Computed values

Crystal	System	Method	Remark	Result
elementary step HCOOH* + * → CHOH* + O* on Mo(111)	-	harmonic transition-state theory on RPBE//rev-vdW-DF2	-	log₁₀ of the forward rate constant k_f (s⁻¹) at 200 °C 5.9; log₁₀ of the forward rate constant k_f (s⁻¹) at 300 °C 7.2; log₁₀ of the forward rate constant k_f (s⁻¹) at 400 °C 8.0; log10(k_rev/s⁻¹) at 300 °C, per site at unit coverages 4.4; log10 of the reactive sticking coefficient at 300 °C -2.2
the reaction CH3I* → CH3* + I* on Cu(111)	-	harmonic transition-state theory on rev-vdW-DF2	this method missed its lab check on barriers	log₁₀ of the forward rate constant k_f (s⁻¹) at 200 °C 6.3; log₁₀ of the forward rate constant k_f (s⁻¹) at 300 °C 7.4; log₁₀ of the forward rate constant k_f (s⁻¹) at 400 °C 8.2; log10(k_rev/s⁻¹) at 300 °C, per site at unit coverages -0.6; log10 of the reactive sticking coefficient at 300 °C -2.6
the reaction IrCl(CO)2* → Ir(CO)2* + Cl* on Al/Ir-terminated IrAl(110)	-	harmonic transition-state theory on optB88-vdW//rev-vdW-DF2	the same calculation in rev-vdW-DF2 missed its lab check on barriers	log₁₀ of the forward rate constant k_f (s⁻¹) at 200 °C 8.9; log₁₀ of the forward rate constant k_f (s⁻¹) at 300 °C 9.5; log₁₀ of the forward rate constant k_f (s⁻¹) at 400 °C 9.8; log10(k_rev/s⁻¹) at 300 °C, per site at unit coverages 4.7
CCHCHCC(C)O* → CCHCHC* + CCO* on Ir(111)	-	harmonic transition-state theory on RPBE//rev-vdW-DF2	-	log₁₀ of the forward rate constant k_f (s⁻¹) at 200 °C 4.8; log₁₀ of the forward rate constant k_f (s⁻¹) at 300 °C 6.3; log₁₀ of the forward rate constant k_f (s⁻¹) at 400 °C 7.3; log10(k_rev/s⁻¹) at 300 °C, per site at unit coverages 1.7
reaction W(CH3NCH2)(N(CH3)2)* → W(N(CH3)2)* + CH3NCH2* on Si-terminated tetragonal WSi2(112)	-	harmonic transition-state theory on rev-vdW-DF2	this method missed its lab check on barriers; a much lower path may exist; an earlier saddle may be higher	log₁₀ of the forward rate constant k_f (s⁻¹) at 200 °C 1.8; log₁₀ of the forward rate constant k_f (s⁻¹) at 300 °C 3.9; log₁₀ of the forward rate constant k_f (s⁻¹) at 400 °C 5.5
NiAl(110), Al/Ni-terminated: cyclo[C(CCH2)CCHCHCH]* → cyclo[C(CCH)CCHCHCH]* + H*	-	harmonic transition-state theory on optB88-vdW//rev-vdW-DF2	the same calculation in rev-vdW-DF2 missed its lab check on barriers	log₁₀ of the forward rate constant k_f (s⁻¹) at 200 °C 3.8; log₁₀ of the forward rate constant k_f (s⁻¹) at 300 °C 5.5; log₁₀ of the forward rate constant k_f (s⁻¹) at 400 °C 6.7; log10(k_rev/s⁻¹) at 300 °C, per site at unit coverages 7.1
Ru(CO)4(a) → Ru(CO)3(a) + CO(a) on oxygen-precovered ruthenium (0001) at 7.9 O nm⁻²	1.02 nm² cell	harmonic transition-state theory on optB88-vdW//rev-vdW-DF2	the same calculation in rev-vdW-DF2 missed its lab check on clean surfaces' barriers	log₁₀ of the forward rate constant k_f (s⁻¹) at 200 °C 11.2; log₁₀ of the forward rate constant k_f (s⁻¹) at 300 °C 11.5; log₁₀ of the forward rate constant k_f (s⁻¹) at 400 °C 11.7; log10(k_rev/s⁻¹) at 300 °C, per site at unit coverages 9.4; log₁₀ of the reaction probability per gas-surface collision at 300 °C, without blocking by the layer 0.0
elementary step Al(CH3)3Br* + * → Al(CH3)3* + Br* on W(110)	-	harmonic transition-state theory on r2SCAN+rVV10//rev-vdW-DF2	the same calculation in rev-vdW-DF2 missed its lab check on barriers; a bond is so stretched that an adsorbate may be little more than its pieces; no saddle, as the path falls straight to the products; further bonds break past the saddle	log₁₀ of the forward rate constant k_f (s⁻¹) at 200 °C 11.2; log₁₀ of the forward rate constant k_f (s⁻¹) at 300 °C 11.4; log₁₀ of the forward rate constant k_f (s⁻¹) at 400 °C 11.5